Computed values

I4/mmm Ca4P2O(001) on R-3m BaTiF6(10-10)
functional: r²SCAN+rVV10
work of separation: 0.490 J/m²
shortest distance across: 2.18 Å
interface dipole: -0.808 eV

Ti(10-11) deposited on KH(100)
functional: r²SCAN+rVV10
remark: this method failed a lab check: work of separation
work of separation: 1.26 J/m²

YGe(010) deposited on Al(110)
functional: r²SCAN+rVV10
work of separation: 2.02 J/m²
shortest distance across: 2.58 Å
contact potential: -1.63 eV

Hf<sub>5</sub>Al<sub>3</sub>N(0001) deposited on Ru(0001)
functional: r²SCAN+rVV10
work of separation: 4.83 J/m²
shortest distance across: 2.42 Å
contact potential: -0.583 eV